First-principles data

| Formula | Symmetry | Case | Method | Remark | Result | experiment |
|---|---|---|---|---|---|---|
| trigonal Sr3Ga3Ge2TaO14 | P321 | Fe_Ge, 1 in 4 | TM | doubtful: it includes the strain energy of another functional's geometry | energy of substitution 2.8 eV | - |
| wurtzite ZnS | P63mc | Re_Zn, 1 in 24 | HSE | - | calculated largest spacing between adjacent energy levels near the Fermi level 1.440 eV; calculated occupied-unoccupied gap 1.086 eV; total magnetization of the cell 1 μB; highest spin magnetic moment among all atomic sites 0.647 μB | undoped ZnS (2H, P63mc): band gap = 3.91 eV (2 K, gap at Gamma) |
| Ir2InGa | P4/mmm | (110) surface, 6.3 Å film | MACE-MPA-0 (machine-learned potential) | - | surface energy per unit area 1.4 J m-2 | - |
| monoclinic Hf5CN4 (110) surface | C2/m | 12.1 Å film | r²SCAN+SOC | doubtful: it includes the strain energy of another functional's geometry | surface energy per unit area 2.8 J m-2 | - |
| orthorhombic CrCo (001) surface | Pmma | 4.3 Å film | r²SCAN-L | - | work function φ 4.6 eV | - |
| Ta3Si2 | P4/mbm | neutral Ta vacancy (6-fold site), 30-atom cell, Si-rich | HSE | doubtful: it includes the strain energy of another functional's geometry | defect formation energy 1.0 eV | - |
| rhombohedral Fe2CoNi (11-20) surface | R3m | 7.4 Å film | GGA-PBEsol | - | calculated band gap 0.0 eV | - |
| orthorhombic AuSbTe2 | Cmmm | I_Te, 1 in 16 | GGA-PBEsol | - | energy of substitution 0.2 eV | - |
| AgInHfS4 | Imma | Pb substituting for In, 1 in 4 | r²SCAN | - | energy of substitution 1.3 eV | - |
| cubic ScPtPdIn (110) surface | F-43m | 4.6 Å film | r²SCAN+SOC | doubtful: it includes the strain energy of another functional's geometry | surface energy per unit area 1.2 J m-2 | - |
| cubic TiNiCo6 | Fm-3m | - | SCAN | doubtful: it includes the strain energy of another functional's geometry | formation enthalpy -0.1 eV/atom | - |
| Ca2MnO4 | - | (010) thin film, about 14 Å thick (on the ordered crystal's own axes), with Mg for the outermost Ca | HSE | - | net magnetic moment μ 0.4 μ_B/atom | - |